HgBe3S4 (space group No. 215) by PBE0 → calculated smallest direct gap 4.110 eV, shear modulus (Hill average) 43.07 GPa, Young's modulus (Hill average) 110.9 GPa, elastic constant C11 130.9 GPa, elastic constant C12 64.88 GPa, elastic constant C44 51.48 GPa
BaAl2O4 (space group P6322), +1.2% biaxial strain in the (0001) plane by PBEsol → mean electron effective mass 0.43 electron masses
Li9NSe3 (space group Pm-3m) by MACE-MPA-0+D3(BJ) (machine-learned potential) → volume 13.1 Å³ per atom
scheelite strontium tungsten oxide (space group No. 88), ε = +3% along [110], all other strain components zero by PBEsol → calculated smallest direct gap 4.311 eV
GaInHf4 (space group No. 65), uniaxial [010] strain of +2.4% by HSE06 → calculated band gap 0.00 eV
W2NbTiC3 (space group No. 8) by r2SCAN → volume 11.6 Å³ per atom
fcc elemental antimony by vdW-DF3-opt1 → density of states within about 0.2 eV of the Fermi level 0.719 states/eV per atom, mean Fermi velocity 13.38 10⁵ m/s
ZrTiSi2 (space group Pmm2), at 3 GPa by r2SCAN → lattice constant a 3.722 Å, lattice constant b 7.549 Å, lattice constant c 9.157 Å, density 5.041 g/cm³, mean distance to the nearest neighbour 2.639 Å, shortest distance from Ti to its first shell of neighbours 2.579 Å
γ-manganese monosulfide (space group No. 186), +−+− spin arrangement by HSE06 → largest spin moment on one atom 4.447 μB [experiment: MnS (wurtzite, P63mc): ordered moment = 5 μB (for Mn)]
C4H12Br4CuN2 (space group No. 15), at 12 gigapascals by HSE06+D3 → volume 8.8 Å³ per atom
In5Ga3As5Sb3 (space group R3m), -1.2% biaxial strain in the (0001) plane by PBEsol → energy relative to the unstrained cell 2.855 meV/atom, mean in-plane stress, positive in tension -1.300 GPa
YGeNO2 (space group I212121), on the lattice of YTiNO2 by HSE06 → calculated smallest direct gap 2.186 eV, hole mass (harmonic mean over directions) 1.417 m_e
InAl2P2As (space group P3m1) by PET-MAD-S 1.6 (machine-learned potential) → shear modulus (Hill average) 37.13 GPa, Young's modulus (Hill average) 94.94 GPa, elastic constant C11 123.6 GPa, elastic constant C12 50.75 GPa, elastic constant C13 35.58 GPa, elastic constant C33 151.8 GPa
Ni4LaSi (space group No. 65) by v2-sregTM → density of states within about 0.2 eV of the Fermi level 0.617 states/eV per atom
UNBr (space group P4/nmm) by vdW-DF2 → net magnetic moment 0.67 μB per atom
Sn4GeS4Se (space group No. 160) by r2SCAN → volume 25.1 Å³ per atom